Computed values

KInCl3 (R3), biaxial ε∥ = +1%, (0001) plane
functional: hybrid DFT (HSE06)
theoretical E_gap: 3.07 eV

MnCdSe2 (R-3m)
functional: hybrid DFT (HSE06)
theoretical E_gap: 0.00 eV

Ga3PAsSb (Imm2)
functional: DFT (r2SCAN)
theoretical E_gap: 0.68 eV

calcium hafnate (CaHfO3) (R-3c)
functional: hybrid DFT (HSE06)
theoretical E_gap: 5.94 eV